the aqueous conversion of [MoCl2(OH)4]²⁻ (octahedral, triplet) to [MoOCl2(OH)2]²⁻ (trigonal bipyramidal, triplet), balanced by liquid water; ωB97M-V/SMD//B3LYP-D4 with no outer waters (remark: not checked against measurements); standard Gibbs free energy change at 25 °C 14.5 kJ mol⁻¹
aqueous conversion of [Cu(C5H7NO4)(H2O)3] (square pyramidal, doublet, ligand bound by 1 amine N and 1 carboxyl O) to [Cu(C5H7NO4)(H2O)] (square planar, doublet, ligand bound by 1 amine N and 2 carboxyl O), balanced by liquid water; ligand, in any protonation state: L-glutamate; PBE0-D3(BJ)/SMD//B3LYP-D4 with no outer waters (remark: not checked against measurements); standard Gibbs free energy change at 25 °C 1.1 kJ mol⁻¹
aqueous conversion of [CeBr(H2O)8]²⁺ (tricapped trigonal prismatic, doublet) to [CeBr(H2O)7]²⁺ (dodecahedral, doublet), water in the balanced reaction taken as liquid; r2SCAN-D4/SMD//B3LYP-D4 with no outer waters (remark: not checked against measurements; Ce's f orbital was held fixed, which can move it by several kJ/mol); standard Gibbs free energy change at 25 °C 5.9 kJ mol⁻¹
aqueous conversion of [Bi(NH3)(OH)(H2O)5]²⁺ (distorted pentagonal bipyramidal, singlet) to [Bi(NH3)(OH)(H2O)4]²⁺ (pentagonal pyramidal, singlet), water in the balanced reaction taken as liquid; r2SCAN-D4/SMD//B3LYP-D4 with no outer waters (remark: not checked against measurements); standard Gibbs free energy change at 25 °C -5.5 kJ mol⁻¹
aqueous conversion of [TiO(C3H2O4)(H2O)3] (distorted octahedral, singlet, ligand bound by 2 carboxyl O) to [Ti(C3H3O4)(OH)3(H2O)] (octahedral, singlet, ligand bound by 2 carboxyl O, protonated at carboxyl O), balanced by liquid water; ligand, in any protonation state: malonate; ωB97M-V/SMD//B3LYP-D4 with no outer waters (remark: not checked against measurements); standard Gibbs free energy change at 25 °C 8.1 kJ mol⁻¹
aqueous conversion of [Hf(SO4)(OH)2(H2O)3] (distorted octahedral, singlet, ligand bound by 1 sulfuryl O) to [Hf(SO4)(OH)2(H2O)4] (dodecahedral, singlet, ligand bound by 2 sulfuryl O), balanced by liquid water; ligand, in any protonation state: sulfate; ωB97M-V/SMD//B3LYP-D4 with no outer waters (remark: not checked against measurements); standard Gibbs free energy change at 25 °C 11.5 kJ mol⁻¹
aqueous conversion of [MoO2(H2PO4)2(OH)(H2O)]⁻ (distorted octahedral, singlet, ligand bound by 2 phosphoryl O, protonated at phosphoryl O ×4) to [MoO2(HPO4)(H2PO4)(H2O)]⁻ (octahedral, singlet, ligand bound by 3 phosphoryl O, protonated at phosphoryl O ×3), balanced by liquid water; ligand, in any protonation state: phosphate; ωB97M-V/SMD//B3LYP-D4 with no outer waters (remark: not checked against measurements); standard Gibbs free energy change at 25 °C -2.0 kJ mol⁻¹
the aqueous conversion of [Y(OH)(H2O)7]²⁺ (dodecahedral, singlet) to [Y(OH)(H2O)6]²⁺ (pentagonal bipyramidal, singlet), balanced by liquid water; PBE0-D3(BJ)/SMD//B3LYP-D4 with no outer waters (remark: not checked against measurements); standard Gibbs free energy change at 25 °C 0.2 kJ mol⁻¹
aqueous conversion of [Fe(C3H7NO2)(OH)(H2O)4]²⁺ (octahedral, sextet, ligand bound by 1 carboxyl O, protonated at amine N) to [Fe(C3H7NO2)(OH)(H2O)3]²⁺ (octahedral, sextet, ligand bound by 2 carboxyl O, protonated at amine N), balanced by liquid water; ligand, in any protonation state: L-alaninate; ωB97M-V/SMD//B3LYP-D4 with no outer waters (remark: not checked against measurements); standard Gibbs free energy change at 25 °C 6.6 kJ mol⁻¹
aqueous conversion of [La(NO3)(H2O)7]²⁺ (square antiprismatic, singlet, ligand bound by 1 O) to [La(NO3)(H2O)6]²⁺ (dodecahedral, singlet, ligand bound by 2 O), balanced by liquid water; ligand, in any protonation state: nitrate; PBE0-D3(BJ)/SMD//B3LYP-D4 with no outer waters (remark: not checked against measurements); standard Gibbs free energy change at 25 °C -7.0 kJ mol⁻¹
aqueous conversion of [MoO2(C2H3O2)(OH)(H2O)2] (distorted octahedral, singlet, ligand bound by 1 carboxyl O) to [MoO2(C2H3O2)(OH)(H2O)] (octahedral, singlet, ligand bound by 2 carboxyl O), balanced by liquid water; ligand, in any protonation state: acetate; PBE0-D3(BJ)/SMD//B3LYP-D4 with no outer waters (remark: not checked against measurements); standard Gibbs free energy change at 25 °C -9.3 kJ mol⁻¹
aqueous conversion of [Ce(C6H4O2)(H2O)7]⁺ (tricapped trigonal prismatic, doublet, ligand bound by 2 phenolic O) to [Ce(C6H4O2)(H2O)7]⁺ (dodecahedral, doublet, ligand bound by 1 phenolic O), ligand, in any protonation state: catecholate; r2SCAN-D4/SMD//B3LYP-D4 with no outer waters (remark: not checked against measurements; Ce's f orbital was held fixed, which can move it by several kJ/mol); standard Gibbs free energy change at 25 °C 13.0 kJ mol⁻¹
aqueous conversion of [Bi(H3SiO4)(H2O)7]²⁺ (dodecahedral, singlet, ligand bound by 1 O, protonated at O ×3) to [Bi(H3SiO4)(H2O)6]²⁺ (pentagonal bipyramidal, singlet, ligand bound by 1 O, protonated at O ×3), balanced by liquid water; ligand, in any protonation state: silicate; r2SCAN-D4/SMD//B3LYP-D4 with no outer waters (remark: not checked against measurements); standard Gibbs free energy change at 25 °C 6.8 kJ mol⁻¹
aqueous conversion of [Ru(C2H3O3)(H2O)4]²⁺ (octahedral, doublet, ligand bound by 1 alcohol OH and 1 carboxyl O, protonated at coordinated alcohol O) to [Ru(C2H3O3)(H2O)5]²⁺ (octahedral, doublet, ligand bound by 1 alcohol O, protonated at carboxyl O), balanced by liquid water; ligand, in any protonation state: glycolate; r2SCAN-D4/SMD//B3LYP-D4 with no outer waters (remark: not checked against measurements); standard Gibbs free energy change at 25 °C 9.5 kJ mol⁻¹
the aqueous conversion of [Cu(NH3)(H2O)4]²⁺ (square pyramidal, doublet) to [Cu(NH3)(H2O)5]²⁺ (octahedral, doublet), balanced by liquid water; LC-ωPBE-D3(BJ)/SMD//B3LYP-D4 with no outer waters (remark: not checked against measurements); standard Gibbs free energy change at 25 °C 2.0 kJ mol⁻¹
aqueous conversion of [Ti(C6H5O7)(OH)(H2O)2] (distorted octahedral, singlet, ligand bound by 1 alcohol O and 2 carboxyl O, protonated at carboxyl O) to [Ti(C6H6O7)(OH)2(H2O)2] (octahedral, singlet, ligand bound by 1 alcohol O and 1 carboxyl O, protonated at carboxyl O ×2), balanced by liquid water; ligand, in any protonation state: citrate; PBE0-D3(BJ)/SMD//B3LYP-D4 with no outer waters (remark: not checked against measurements); standard Gibbs free energy change at 25 °C 14.0 kJ mol⁻¹